| Crystal | Space group | Method | Bulk modulus B [GPa] |
|---|---|---|---|
| TaCoNi | Imma, No. 74 | PBEsol | 264 |